Crystal; Space group; Theory; Mean electron effective mass [electron masses]
SrMg2P2O8; R-3, rhombohedral; DFT (r2SCAN); 0.44